DFT results

We ran r2SCAN on Sc4PtGa3 (space group Pmm2) and found that its reflectivity at 450 nm is 42 %, its reflectivity at 550 nm is 49 %, its reflectivity at 633 nm is 57 % and its reflectivity at 650 nm is 58 %.
We ran r2SCAN on Cu2F3 (space group Imm2) and found that its mean atomic volume is 12.3 Å³ per atom.
When formic acid (CH2O2) (space group Pna21) is calculated with r²SCAN+rVV10, the elastic shear modulus is 7.8 GPa, the Young's modulus is 19.7 GPa, the ν is 0.26, the calculated density is 1.69 g cm⁻³, the bulk modulus B is 13.2 GPa and the universal elastic anisotropy index is 1.5.
When VWSi4 (space group C2/m) is calculated with r2SCAN, the mean interband ε″ (800–2500 nm) is 13.
We ran r2SCAN on Rb(H2SO4)(HSO4) (space group P21/c) and found that its formation enthalpy is -1.44 eV atom⁻¹.
When Cs2NaSnOF5 (space group I4mm) is calculated with r²SCAN shifted to the HSE06 gap, the lowest photon energy with direct absorption coefficient α_dir ≥ 1 μm⁻¹ is 4.79 eV, the calculated blueshift of the absorption onset from the bandgap is 0.16 eV, the lowest photon energy with direct absorption coefficient α_dir ≥ 10 μm⁻¹ is 7.38 eV, the optical absorption coefficient for vertical transitions at a wavelength of 589 nm is 0.00 per μm and the limiting efficiency of a 0.5-micrometre-thick solar cell based on the direct absorption spectrum is 0.0 %.
We ran r2SCAN on LaPt5Ga2 (space group Immm) and found that its reflectivity at 450 nm is 57 %, its reflectivity at 550 nm is 58 %, its reflectivity at 633 nm is 56 % and its reflectivity at 650 nm is 56 %.
We ran r2SCAN on BaIrZn2Al (space group P4/mmm) and found that its real part ε1 of the complex permittivity for 633 nm light is 14 and its imaginary permittivity ε″ at 633 nm is 7.5.
We ran r2SCAN on Mg3Ag7Zn2 (space group I4/mmm) and found that its density of states at the Fermi level is 0.28 per eV per atom.
When BaEuMgBi2 (space group Cmc21) is calculated with r²SCAN+rVV10, the net magnetic moment μ is 1.40 μB/atom.
When Sr3EuRhO6 (space group R-3c) is calculated with r²SCAN shifted to the HSE06 gap, the refractive index at 589 nm (E ⊥ c) is 2.08 and the index of refraction along c at a wavelength of 589 nm is 2.60.
We ran r2SCAN on Ca2ZnF6 (space group P21/c) and found that its absolute value of the nuclear quadrupole coupling constant of zinc is 8.13 MHz and its highest NQR transition frequency for Zn is 2.16 MHz.